Simulation summary

FeNiP (P4/nmm) / r²SCAN / net magnetization: 0.00 μB/atom
Be2Cu3B2S7 (C2) / GGA-PBE / maximum magnetic moment on an individual atom: 0.11 μ_B / μ_0M_s: 0.04 T / magnitude of the spin polarization at the Fermi level: 17 % / energy advantage of parallel spin alignment over the best alternative arrangement: 1 meV per magnetic atom
CuBr (P63/mmc) / r²SCAN / net magnetization: 0.00 μB/atom
Ni9Co3Na2Ge4As3 (P-6) / GGA-PBEsol / average volume per atom: 13.0 A^3/atom